Simulation summary

## adsorbed SiH4 on the Si-terminated (111) surface of C54-phase TiSi2 at a C6H6 precoverage of 1.7 nm⁻², 1.82 nm² cell
r2SCAN+rVV10//rev-vdW-DF2 results
remark: the same calculation in rev-vdW-DF2 missed its lab check on clean surfaces; a pose with a barely broken bond is lower; an adsorbed state may be short-lived
surface binding energy of the adsorbate, Eb (negative if bound): -0.20 eV

## HMe-amd adsorbed on Al/Cu-terminated θ-CuAl2(101), HMe-amd: N,N'-dimethylacetamidine
rev-vdW-DF2 results
remark: this method missed its lab check
surface binding energy of the adsorbate, Eb (negative if bound): -1.49 eV
E_form (ref. CH4(g), NH3(g), H2(g)): 3.06 eV

## AlH2(hfac) adsorbed on Al/Cu-terminated η2-CuAl(001) (axes b < c < a), hfac: hexafluoroacetylacetonate
RPBE//rev-vdW-DF2 results
remark: the same calculation in rev-vdW-DF2 missed its lab check
surface binding energy of the adsorbate, Eb (negative if bound): -1.63 eV
ΔEf (vs. Al(s), H2O(g), CH4(g), HF(g), H2(g)): 8.87 eV

## Mo(CO)6 adsorbed at the bare TiN(111) surface terminated by Ti atoms, coverage 1.08 per nm², intact
r2SCAN+rVV10 in VASP results
remark: this method missed its lab check; the slab's magnetism is unchecked; the slab's magnetism is probably much exaggerated
adsorption energy, negative when adsorption is favourable: -10.16 eV